Calculated properties

ordered Zr0.25Ti0.75Pd3 in P-3m1 by r²SCAN → near-Fermi-level density of states (DOS, window half-width ≈ 0.4 eV) 0.440 states/eV per atom, alloy formation enthalpy from the P63/mmc parent compounds TiPd3 and ZrPd3 7.836 meV/atom
Cu3P2Y in P-1, neutral Cu self-interstitial, calculated in a cell of 24 atoms by r²SCAN (remark: doubtful: this method may have relaxed the cell to another structure than the given one) → near-Fermi-level density of states (DOS, window half-width ≈ 0.4 eV) 0.181 states/eV per atom
GaAl3N2As2 in P1 by rMS-RPBEl → near-Fermi-level density of states (DOS, window half-width ≈ 0.4 eV) 0.056 states/eV per atom
Al2AsGaN2 in P3m1, neutral As-site vacancy (site 1 of 2), calculated in a cell of 48 atoms by r²SCAN → near-Fermi-level density of states (DOS, window half-width ≈ 0.4 eV) 0.124 states/eV per atom
C3N4Nb4W3 in P3m1, Zr replacing W (site 3 of 3), x_Zr = 16.7% by HSE → near-Fermi-level density of states (DOS, window half-width ≈ 0.4 eV) 0.194 states/eV per atom
Mg6RhAg in I4/mmm, neutral Ag vacancy, 72-atom cell by HSE → near-Fermi-level density of states (DOS, window half-width ≈ 0.4 eV) 0.293 states/eV per atom
Ru5SiTi4 in P4/mmm, neutral Si on the Ru site (site 3 of 3), calculated in a cell of 40 atoms by r²SCAN → near-Fermi-level density of states (DOS, window half-width ≈ 0.4 eV) 0.341 states/eV per atom
Cu4Pt5 in P1 by GGA-PBEsol → near-Fermi-level density of states (DOS, window half-width ≈ 0.4 eV) 0.813 states/eV per atom
zirconium monosulfide (ZrS) in P4/nmm by rMS-RPBEl → near-Fermi-level density of states (DOS, window half-width ≈ 0.4 eV) 0.601 states/eV per atom
AuBa6PdPt2 in R3 by rev-vdW-DF2 → near-Fermi-level density of states (DOS, window half-width ≈ 0.4 eV) 0.587 states/eV per atom
AuLaSi in P-6m2 by vdW-DF-cx → near-Fermi-level density of states (DOS, window half-width ≈ 0.4 eV) 0.689 states/eV per atom
Ni7Pd in P4/mmm by GGA-PBEsol → near-Fermi-level density of states (DOS, window half-width ≈ 0.4 eV) 1.507 states/eV per atom, spin polarization P close to the Fermi level -63.73 %, GH 99.73 GPa, polycrystalline Young's modulus (Hill) 260.6 GPa, single-crystal elastic constant C11 376.2 GPa, single-crystal elastic constant C12 117.6 GPa
AuCuPdSc in I-4m2, Ag replacing Pd, site fraction 1/8 by optPBE-vdW → near-Fermi-level density of states (DOS, window half-width ≈ 0.4 eV) 0.406 states/eV per atom
HfNi2Si2 in I4/mmm, Sb replacing Hf, site fraction 1/5 by r²SCAN → near-Fermi-level density of states (DOS, window half-width ≈ 0.4 eV) 0.493 states/eV per atom
Zr2Pd4ZnAl in P-3m1, Fe substituting for Pd (next to 4 Pd, 3 Zn and 4 Zr), 1 in 16 by r²SCAN → near-Fermi-level density of states (DOS, window half-width ≈ 0.4 eV) 0.550 states/eV per atom
RuPt2 in I4/mmm by HSE → near-Fermi-level density of states (DOS, window half-width ≈ 0.4 eV) 0.927 states/eV per atom
C7NbZr6 in R-3m by rev-vdW-DF2 → near-Fermi-level density of states (DOS, window half-width ≈ 0.4 eV) 0.218 states/eV per atom
HfCoSi in Pnma by GGA-PBEsol → near-Fermi-level density of states (DOS, window half-width ≈ 0.4 eV) 0.684 states/eV per atom
Cr2Ti2WC5 in R-3m, Bi substituting for W, 1 in 4 by r²SCAN → near-Fermi-level density of states (DOS, window half-width ≈ 0.4 eV) 0.377 states/eV per atom, spin polarization P close to the Fermi level 36.75 %, net μ_spin per cell 14.93 Bohr magnetons, largest local spin magnetic moment μ_spin 2.027 Bohr magnetons
V11W2 in R-3m, neutral W-site vacancy, calculated in a cell of 52 atoms by r²SCAN → near-Fermi-level density of states (DOS, window half-width ≈ 0.4 eV) 1.021 states/eV per atom
Sn5Se6 in C2/m by LDA → near-Fermi-level density of states (DOS, window half-width ≈ 0.4 eV) 0.414 states/eV per atom
La8P3SbTe4 in R-3m, neutral Te-site vacancy (site 2 of 2), calculated in a cell of 32 atoms by MS-PBEl → near-Fermi-level density of states (DOS, window half-width ≈ 0.4 eV) 0.512 states/eV per atom
HfTi3N4Se2 in Cm by GGA-PBEsol → near-Fermi-level density of states (DOS, window half-width ≈ 0.4 eV) 0.136 states/eV per atom, alloy formation enthalpy from the P-3m1 parent compounds Ti2N2Se and Hf2N2Se 20.43 meV/atom
Ag5Pt3 in R-3m, Cd replacing Ag (site 1 of 3), site fraction 1/20 by GGA-PBEsol → near-Fermi-level density of states (DOS, window half-width ≈ 0.4 eV) 0.415 states/eV per atom